Simulation summary

LAK on r2SCAN geometries gives Nb-doped MgZnO₂ (Pmc2₁), 6.25% Nb_Zn, 1.3×10²¹ cm⁻³ (ordered alloy, periodically repeated neutral dopants, lattice constants fixed at the undoped r2SCAN values, no SOC) (remark: not checked against measurements) a cell volume times rms matrix element of the dopant potential between conduction states separated by 0.74 Å⁻¹ and lying 1.26 eV from the band edge of 39 eV Å³.
r2SCAN+rVV10 gives a surface Pd atom (bonded to 9 Pd, and to O of the adsorbate; 0.1 Å above the adsorbate-free surface's top heavy atom) beside intact adsorbed EtOH on bare (111)-oriented palladium surface (adsorbate coverage of 0.95 per nm²) a shortest Pd–Pd bond of 2.76 angstrom, a longest Pd-Pd bond distance of 2.79 angstrom and a length of the Pd-O bond to the adsorbed species of 2.30 angstrom.
ωB97M-V/SMD//B3LYP-D4 with 12 explicit outer waters predicts that the [Ga(C₆H₈N₃O₂)(H₂O)₃]2+ cation in aqueous media (octahedral, singlet, ligand bound by 1 amine N, 1 carboxyl O and 1 ring N, protonated at ring N; ligand, in any protonation state: L-histidinate) has a total outer-water charge (IAO) of 0.46 e.
DFT-r2SCAN predicts that a Ga atom (bonded to 4 O; 3.28 Å from the defect) at interstitial H (charge +1; as a hydroxyl; nearest metals Ga at 2.2 Å, Zn at 2.4 Å, Ga at 2.7 Å, In at 2.8 Å and In at 2.9 Å) in amorphous In-Ga-Zn oxide (In:Ga:Zn = 1:4:1) (remark: such values missed their lab check; a learned potential made the glass) has a NQCC C_Q for Ga-71 of 10.4 MHz and an EFG tensor asymmetry of 0.54.
r2SCAN ΔSCF on r2SCAN+rVV10 geometries gives a C atom (bonded to 3 H and C) of intact adsorbed Pt(MeCp)Me3 on amorphous Al₂O₃ bearing 7.2 fluorine atoms per square nanometer (adsorbate coverage of 0.90 per nm²) (remark: its lab check passed, but had no case like this; one small patch, and a learned potential made the glass; the surface is metastable, as it has a lower form) a C 1s binding energy (referenced to the vacuum level of the adsorbate-free surface, calibrated to one measured line) of 291.00 eV.
r2SCAN+rVV10//rev-vdW-DF2 predicts that Al(CH₃CH(CH₂)CH₃)3(ads) → Al(CH₃CH(CH₂)CH₃)2(ads) + CH₃CH(CH₂)CH₃(ads) on RuAl(100), Al termination (remark: the same calculation in rev-vdW-DF2 missed its lab check) has a forward activation barrier from the adsorbed reactant of 1.01 eV.
r2SCAN+rVV10 predicts that a free-standing (010) film of 12 cation layers cut from β (C2/m) Ga2O3 (indexed on a 12.2 × 3.0 × 5.8 Å cell, bare) (remark: not checked against measurements) has an interlayer separation Δz between cation planes 1 and 2 (plane 1 at the surface, two-face average) of 1.739 angstrom, an interlayer separation Δz between cation planes 2 and 3 (plane 1 at the surface, two-face average) of 1.473 angstrom, an interlayer separation Δz between cation planes 3 and 4 (plane 1 at the surface, two-face average) of 1.550 angstrom, an interlayer separation Δz between cation planes 4 and 5 (plane 1 at the surface, two-face average) of 1.504 angstrom, an interlayer separation Δz between cation planes 5 and 6 (plane 1 at the surface, two-face average) of 1.530 angstrom and an interlayer separation Δz between cation planes 6 and 7 (plane 1 at the surface, two-face average) of 1.511 angstrom.
r2SCAN+rVV10 predicts that the band of the Si-O stretch of OH bonded to Al and Si (one mode per cell) at the reacting site before the step Al-O-H* + HfCl4 → Al-O-HfCl3* + HCl (earlier: AlMe3 monomer binds at O-H and loses Me as CH4, then H2O replaces the grafted group's Me with OH, releasing CH4 (twice)) on α-cristobalite SiO₂(101) surface with 4.9 single silanol groups per nm² (supercell cross-section 1.6 nm²) (remark: such values missed their lab check in r2SCAN+rVV10; less sure, as it couples to atoms that were held) has a vibrational frequency in the harmonic approximation of 825 cm^-1 and a harmonic wavenumber ν̃ of the deuterated analogue (D instead of H) of 792 cm^-1.